Calculated properties

According to r2SCAN, wolframite-type ScNbO4 [P2/c] has a Sc 3d orbital occupancy per atom of 1.1, an occupied Sc 3d band center relative to the valence band maximum of -2.60 eV, a Nb 4d orbital occupancy per atom of 2.5, an occupied Nb 4d band center relative to the valence band maximum of -3.45 eV, an O 2p orbital occupancy per atom of 4.9 and an occupied O 2p band center relative to the valence band maximum of -2.03 eV.
At the r2SCAN level, rhombohedral LaCo2Si [#166] shows a formation energy from the elements of -0.4 eV/atom.
At the r2SCAN level, cubic Pd2CuAs [#225] shows an ε2 at 0.5 eV excluding the intraband (Drude) term of 49, an ε2 at 0.75 eV excluding the intraband (Drude) term of 34, an ε2 at 1 eV excluding the intraband (Drude) term of 28, an ε2 at 1.25 eV excluding the intraband (Drude) term of 14, an ε2 at 1.5 eV excluding the intraband (Drude) term of 8.7 and an ε2 at 2 eV excluding the intraband (Drude) term of 13.
According to r2SCAN, triclinic NaCeP2S6 [#2] has an average Bader charge of Na of 0.89 e, an average Bader charge of Ce of 1.94 e, an average Bader charge of P of 1.36 e and an average Bader charge of S of -0.92 e.